Cu in Fm-3m, ordered alloy with Se on 1 of 16 Cu sites, neutral Cu15Se cell of symmetry Im-3m | r²SCAN | average lattice parameter a referred to the host unit cell: 3.624 angstrom
Ru in P63/mmc, No. 194, ordered alloy with Ca substituting for 1 of 16 Ru atoms, charge-neutral Ru15Ca cell with P-6m2 symmetry | PBEsol | average lattice parameter a referred to the host unit cell: 2.715 angstrom | c_avg (host-cell basis): 4.316 angstrom
titanium nitride (TiN) in Fm-3m, No. 225, ordered alloy with Co substituting for 1 of 8 Ti atoms, neutral Ti7CoN8 cell of symmetry Fm-3m | r²SCAN | average lattice parameter a referred to the host unit cell: 4.226 angstrom | atomic magnetic moment of cobalt: 2.11 μB